Computed values

At the r2SCAN level, the (10-12) surface of Sr6GaN5 [P63/mcm] (ending in Sr over N, from the bulk band edges) shows an electron affinity of 1.70 eV.
According to r2SCAN, a (010)-oriented Zr6O11 surface [No. 25] (terminated by Zr3O6 over Zr3O5, from the bulk band edges) has an electron affinity of 2.15 eV.
According to r2SCAN, the (11-20) surface of Cu3TeS3Cl [R3m] (ending in Cu over 2 S, from the bulk band edges) has an electron affinity of 4.59 eV.
At the r2SCAN+rVV10 level, a (101)-oriented Cu2InGaTe4 surface [No. 82] (terminated by Cu over Te and Cu, from the bulk band edges) shows an electron affinity of 4.16 eV.
At the HSE06 level, the (10-1) surface of Sr2PtHfO6 [P21/c] (ending in 2 O over O, from the bulk band edges) shows an electron affinity of 2.68 eV.
At the HSE06 level, the (100) surface of Ca2Ge [Pnma] (ending in Ca over Ca, from the bulk band edges) shows an electron affinity of 1.72 eV.
According to r2SCAN, a (0001)-oriented BaAl(BO3)F2 surface [No. 190] (terminated by AlBO3 over F, from the bulk band edges) has an electron affinity of 0.86 eV.
At the r2SCAN level, a (001)-oriented mullite-type Bi2Ga4O9 surface (terminated by a half-occupied layer of Bi2O2 over 2 O, from the bulk band edges) shows an electron affinity of 1.96 eV.
According to HSE06, a (10-10)-oriented Ca2VO3 surface [No. 164] (terminated by CaO over VO, from the bulk band edges) has an electron affinity of 0.89 eV.
According to r2SCAN, the (010) surface of La2ZnO4 [C2/m] (ending in La2ZnO4 over La2ZnO4, from the bulk band edges) has an electron affinity of 1.02 eV.
According to HSE06, the (001) surface of CuV3O8 [P-1] (ending in half a plane of Cu over O, from the bulk band edges) has an electron affinity of 5.56 eV.
According to r2SCAN, a (112)-oriented scheelite-type RbReO4 surface (terminated by O over O and O, from the bulk band edges) has an electron affinity of 3.23 eV.